Calculated properties

formula & space group & system & functional & remark & result \\
\hline
pristine molybdenum (110) substrate & - & surface Mo atom (bonded to 10 Mo, and to P of the adsorbate; 0.1 Å above the adsorbate-free surface's top heavy atom) beside reacted PH3 (split into P (on Mo) and 3 × H (on Mo)), adsorption density 0.89 nm⁻² & r2SCAN ΔSCF on r2SCAN+rVV10 geometries & its lab check passed, but had no case like this; other products may be lower & Mo 3d5/2 XPS peak position on a Fermi-referenced binding-energy scale calibrated with one measured line 227.80 eV; ΔEB(Mo 3d5/2) relative to the substrate line -0.10 eV; initial-state term of ΔEB(Mo 3d5/2) relative to the substrate line 0.04 eV; relaxation contribution to the Mo 3d5/2 chemical shift with respect to the substrate peak -0.14 eV \\
organosilicate glass (SiCOH) with one methyl group to each Si (modelled as Si22C22O33H66) & - & one Ne atom, at one cell's bottleneck, centred 1.57 Å from the nearest atom of the undisturbed glass, closest contact Ne to H 2.44 Å, at the transition state & r2SCAN+rVV10 & the glass is a bond-switching model; what the saddle joins is unconfirmed; the barrier is only a lower bound for its path; one of the path's saddles is unconfirmed, so the barrier may be too low & Bader charge on Ne -0.02 e; displacement of the most displaced atom of the amorphous host 1.04 Å; host strain energy 0.20 eV \\
intermediate in the aqueous cleavage of the Zr-N bond of Zr(OH)3-NHZr(OH)3 (a cluster model of the oxidised surface of a nitride of Zr) by HCl & - & 3 further explicit waters, etchant at 1 mol/L, its parts already together, a path on which the metal first binds the new group; at this point: with the bond whole and a new group other than water on the metal & B3LYP-D4/C-PCM & - & Zr–N distance to the leaving group 2.259 Å; length of the new Zr-Cl bond 2.576 Å; angle between the newly formed bond and the leaving-group bond 169 degrees \\
CsHg intermetallic & P-1, No. 2 & r2SCAN-relaxed structure, a < b < c & LAK + Boltzmann transport with a constant mean free path & not checked against measurements & Δρ⊥/ρ0 (orbital, averaged over three axes, Bλ = 100 T·nm) 2.7 %; Δρ⊥/ρ0 (orbital, averaged over three axes, Bλ = 1000 T·nm) 60 %; three-axis-averaged longitudinal orbital magnetoresistance at Bλ = 100 T·nm 1.5 %; three-axis-averaged longitudinal orbital magnetoresistance at Bλ = 1000 T·nm 27 % \\
reaction Si2* → 2 Si* on Si-terminated tetragonal WSi2(112) & - & - & r2SCAN+rVV10//rev-vdW-DF2 & the same calculation in rev-vdW-DF2 missed its lab check; the surface itself rearranges; the saddle has no imaginary mode on a rigid slab & forward activation barrier from the adsorbed reactant 0.36 eV \\
zinc-blende GaAs & F-43m, No. 216 & Sc on the Ga site, uncharged defects, concentration 1×10^20 cm^-3 & HSE06 (partly with r2SCAN force constants) + T-matrix and Boltzmann transport & the same calculation in r2SCAN missed its lab check; from a small supercell, whose images affect the defect strongly & average phonon-defect relaxation rate 1/τ at 0.5 THz, force-constant change only 0.071 ns⁻¹; average phonon-defect relaxation rate 1/τ at 1 THz, force-constant change only 1.5 ns⁻¹; average phonon-defect relaxation rate 1/τ at 1.5 THz, force-constant change only 18 ns⁻¹; average phonon-defect relaxation rate 1/τ at 2 THz, force-constant change only 110 ns⁻¹; average phonon-defect relaxation rate 1/τ at 3 THz, force-constant change only 38 ns⁻¹; average phonon-defect relaxation rate 1/τ at 4 THz, force-constant change only 2.5 ns⁻¹ \\
the gas-phase dissociative ionization e⁻ + Nb(NMe2)4 → Nb(NMe2)3 + NMe2⁺ + 2 e⁻ & - & - & PBE0-D3(BJ)//ωB97X-D3(BJ) & not checked against measurements; a ground state's spin is unsure; the ion is taken intact, though it has a lower isomer & thermochemical threshold at 0 K 12.14 eV \\
SiClBr + O⁻ channel of DEA to gaseous SiOClBr & - & - & CCSD(T)//ωB97X-D3(BJ) & not checked against measurements & thermochemical threshold at 0 K 4.07 eV \\
pyridine adsorbed on amorphous SiO2 with 4.1 F per nm² & - & molecularly adsorbed at 0.69 per nm² & r2SCAN+rVV10 & one small patch, and a learned potential made the glass; the surface is metastable, as it has a lower form & min. d(N–Si), adsorbate N to surface Si 2.09 Å \\
amorphous In-Ga-Zn oxide (In:Ga:Zn = 10:1:1) & - & O atom (bonded to 4 In; 2.26 Å from the defect) at an O vacancy holding two H (charge +2; as one H on metal and a hydroxyl; the missing O was bonded to 4 In; nearest metals In at 2.1 Å, In at 2.2 Å, In at 2.3 Å, In at 2.3 Å and In at 3.4 Å) & LAK on r2SCAN geometries & such values missed their lab check; a learned potential made the glass & C_Q(¹⁷O) 2.62 MHz \\
single Mo adatom on the Co(0001) surface alloy with 25 at.% Bi in the outermost layer & - & - & transition-state theory on r2SCAN+rVV10 with RPBE's prefactor & not checked against measurements; the adatom is metastable, as it's lower once it enters or rearranges the surface; the added element's arrangement is assumed; the prefactor is assumed, and may be tenfold off & rate per path of the adatom exchange mechanism with a surface-layer atom at 25 °C 74000 s⁻¹; rate per path of the adatom exchange mechanism with a surface-layer atom at 100 °C 2.4e+06 s⁻¹; rate per path of the adatom exchange mechanism with a surface-layer atom at 250 °C 1.2e+08 s⁻¹; rate per path of the adatom exchange mechanism with a surface-layer atom at 400 °C 1.1e+09 s⁻¹ \\
the reaction NH3* → NH2* + H* on Al/Rh-terminated RhAl(110) & - & - & harmonic transition-state theory on rev-vdW-DF2 & this method missed its lab check on barriers & base-10 logarithm of the forward reaction rate constant in s⁻¹ at 200 °C 2.7; base-10 logarithm of the forward reaction rate constant in s⁻¹ at 300 °C 4.4; base-10 logarithm of the forward reaction rate constant in s⁻¹ at 400 °C 5.6; log10 of the backward rate constant in site⁻¹ s⁻¹ at 300 °C and unit coverages 3.0; log10 of the reactive uptake coefficient per gas-surface collision at T = 300 °C -4.0 \\